Computed values

Formula & Symmetry & Functional & Remark & Energy relative to the I-42m order [meV/atom] \\
\hline
GaInNa$_2$Te$_4$ & No. 38 & SG4 & - & 6.084 \\
Cu$_2$GeTe$_4$Zn & No. 40 & GGA-PBEsol & - & 1.591 \\
CuIn$_2$NaSe$_4$ & No. 39 & vdW-DF-C09 & - & 27.01 \\
Cu2HgSnTe4 & #39 & BLYP & - & 8.043 \\
CdHg$_2$S$_4$Zn & No. 5 & SevenNet-0 (machine-learned potential) & - & -0.472 \\
Br$_4$HgLi$_2$ & No. 40 & GGA-PBEsol & - & 14.10 \\
Cu$_2$ZnGeSe$_4$ (copper zinc germanium selenide) & No. 5 & r²SCAN & - & -5.777 \\
Li$_2$MoNaO$_4$ & No. 82 & RPA@r2SCAN & - & 35.87 \\
BeCu$_2$Se$_4$Si & No. 25 & GGA-PBEsol & doubtful: it relaxed to a cell whose proportions differ from the given one's by over 8% & 32.30 \\
As$_4$In$_2$MgSn & No. 39 & SCAN & doubtful: it includes the strain energy of another functional's geometry & 10.18 \\
Cu2HgGeTe4 & Ama2 & DFT-LDA & doubtful: it includes the strain energy of another functional's geometry & 40.69 \\
Cu2ZnGeS4 & Ama2 & DFT-LDA & doubtful: it includes the strain energy of another functional's geometry & 5.438 \\
Ag2HgSnTe4 & #38 & PBEsol+D3(BJ) & doubtful: it includes the strain energy of another functional's geometry & 34.36 \\
CuGa$_2$Te$_4$ & No. 5 & MACE-MPA-0 (machine-learned potential) & - & -14.12 \\
ZnIn2SnSb4 & Amm2 & HSE & doubtful: it includes the strain energy of another functional's geometry & 10.67 \\
In4PAsSb2 & C2 & r2SCANh & doubtful: it includes the strain energy of another functional's geometry & -20.97 \\
Cu2CrSe4 & Ama2 & SevenNet-0 (machine-learned potential) & doubtful: it includes the strain energy of another functional's geometry & 98.73 \\
Sn4SbAs2 & C2 & HSE & doubtful: it includes the strain energy of another functional's geometry & 31.73 \\
Cu$_2$CdSnS$_4$ (copper cadmium tin sulfide) & No. 5 & GGA-PBEsol & - & 3.142 \\
MgCu2TiTe4 & Amm2 & GGA-PBEsol & - & 49.85 \\
AlIn$_3$Sb$_4$ & No. 7 & SCAN0 & doubtful: it includes the strain energy of another functional's geometry & 3.096 \\
GaHg$_2$NaS$_4$ & No. 40 & BEEF-vdW & doubtful: it includes the strain energy of another functional's geometry & 27.71 \\
AlCu$_2$GaS$_4$ & No. 5 & HSE & - & -14.73 \\
AgAl$_2$CuSe$_4$ & No. 25 & WC & doubtful: it includes the strain energy of another functional's geometry & -0.685 \\